crystal	case	theory	remark	isotropic ²⁹Si hyperfine coupling a [MHz]	axial ²⁹Si hyperfine coupling b (A∥ = a + 2b) [MHz]
diamond cubic silicon	silicon vacancy, charge +1, spin 1/2, about D2d symmetry, nucleus: Si with 4 Si at 2.35 to 2.41 Å, 2.39 Å from the atom with the most spin, mean of 4 alike	r2SCAN on HSE06 geometries	the ground state is unsure; may not be the lowest state of this charge; not fully relaxed; not the lowest state that a search found; the isotropic part lacks core polarization	2.21	0.69